Ti2AlC in No. 194, vacancy-mediated migration of lithium, substitutional on the Al site, paired with V_Al | r2SCAN meta-GGA (remark: a structure wasn't relaxed in its final electronic state) | Bader charge of Li in the lowest-energy configuration: 0.83 e | Li magnetic moment in the lowest-energy configuration: 0.14 Bohr magnetons | ΔV_rel (ground state): 2.7 Å^3 | nearest lithium-titanium separation in the lowest-energy state: 2.88 Å | nearest lithium-aluminum separation in the lowest-energy state: 2.95 Å
diniobium nitride in No. 162, vacancy-mediated migration of lithium, substitutional on the Nb site, paired with V_Nb | r2SCAN meta-GGA | Bader charge of Li in the lowest-energy configuration: 0.86 e | Li magnetic moment in the lowest-energy configuration: 0 Bohr magnetons | ΔV_rel (ground state): -6.9 Å^3 | nearest lithium-nitrogen separation in the lowest-energy state: 2.12 Å
titanium monosilicide in No. 62, lithium atom occupying a silicon lattice site | r2SCAN meta-GGA | Bader charge on Li: 0.78 e | Li magnetic moment: 0 Bohr magnetons | trace of the relaxation volume tensor: 2.0 Å^3 | shortest Li-Si interatomic distance: 2.33 Å | shortest Li-Ti interatomic distance: 2.62 Å
niobium in No. 229, migration of the lithium interstitial | r2SCAN meta-GGA | Bader charge of Li in the lowest-energy configuration: 0.76 e | Li magnetic moment in the lowest-energy configuration: 0 Bohr magnetons | ΔV_rel (ground state): 15.0 Å^3 | nearest lithium-niobium separation in the lowest-energy state: 2.16 Å